Computed values

HSE06 gives a beryllium-on-boron substitution (Be_B) in high-temperature yttrium tetrahydroborate a (+/-) charge transition level above the VBM of 3.93 eV and a (+/-) charge transition level below the CBM of 1.96 eV.
HSE06 predicts that interstitial H in cubic SrTiO3 (space group Pm-3m) (remark: The perfect crystal gains by a distortion that a defect or a carrier set off in another calculation, so it is probably unstable at 0 K, and these numbers are for the undistorted form) has a (+/0) charge transition level above the VBM of 3.34 eV and a (+/0) charge transition level below the CBM of 0.00 eV.
DD-RSH-CAM predicts that interstitial ruthenium (Ruᵢ) in tetragonal lead(II) titanate (remark: further charges may be stable) has a (4+/3+) charge transition level above the VBM of 0.79 eV, a (4+/3+) charge transition level below the CBM of 3.06 eV, a (3+/2+) charge transition level above the VBM of 1.40 eV, a (3+/2+) charge transition level below the CBM of 2.45 eV, a (2+/+) charge transition level above the VBM of 1.76 eV and a (2+/+) charge transition level below the CBM of 2.09 eV.
r²SCAN predicts that cupric molybdate-III(001) (space group P1̄, no. 2) (O-terminated, with O and Mo beneath) has a shift of the outer O atoms toward the vacuum, relative to the slab midplane of 0.79 angstrom.
r²SCAN+U gives a configurationally random alloy of Ca₀.₅Y₀.₅VO₃ (space group Pnma, no. 62) an E_f of -3.1 eV/atom.
r²SCAN with HSE06 band edges predicts that interstitial hydrogen (Hᵢ) in SrCu₂O₂ (space group I4₁/amd, no. 141) has a (+/0) charge transition level above the VBM of 1.83 eV, a (+/0) charge transition level below the CBM of 1.36 eV, a (0/-) charge transition level above the VBM of 2.15 eV and a (0/-) charge transition level below the CBM of 1.04 eV.
r²SCAN with HSE06 band edges predicts that a missing uranium atom (v_U) in δ-uranic oxide (atomic chemical potentials pinned by the products of host decomposition) (remark: The perfect crystal gains by a distortion that a defect or a carrier set off in another calculation, so it is probably unstable at 0 K, and these numbers are for the undistorted form) has a defect formation energy with E_F halfway between the VBM and CBM of 6.33 eV.
r²SCAN+rVV10 with HSE06 band edges gives an aluminum-on-magnesium substitution (Al_Mg) in ordered Mg₀.₅Cd₀.₅Te (space group Pmn2₁, no. 31) (under the most favorable growth conditions for the defect) a defect formation energy with E_F halfway between the VBM and CBM of 0.11 eV.